Calculated properties

Crystal	Case	Method	Average silicon–host bond length (silicon in the second atomic layer) [angstrom]	Mean length of the Si atom's bonds to the host (in the fourth atomic layer) [Å]	Mean Si-host bond distance (Si in the 6th atomic layer) [angstrom]	Mean length of the Si atom's bonds to the host (in the eighth atomic layer) [Å]	Mean length of the Si atom's bonds to the host (in the tenth atomic layer) [Å]
H-covered GaP(001)-2×2	neutral Si atom on Ga's site, one H on each dimer, 1.18 nm² cell	r²SCAN+rVV10	2.35	2.25	2.28	2.27	2.28